Task: estimate the DFT-r2SCAN result for Sm2MgPdO6 [P21/c].
Answer: mass density 7.42 g/cm³ and E_hull (compound itself excluded from the hull) -32 meV atom⁻¹